First-principles data

A 2D sheet of InGaSe$_2$ (P$\bar{3}$m1, trigonal) (2L) was studied in PBE+D3(BJ), where its cleavage energy equals 0.32 J/m2.

A 2D sheet of NbMoS$_4$ (C2/m, monoclinic) (thickness 1 layer) was studied in PBE+D3(BJ), where its work function equals 5.98 eV.

LiAuF6 (R-3) was studied in PBEsol+U, where its calculated widest gap near the Fermi level equals 1.638 eV and its calculated gap between filled and empty levels equals 1.638 eV.

SnSiGe$_2$O$_8$ (P2, monoclinic) was studied in GGA-PBEsol, where its electron effective mass equals 0.25 m_e.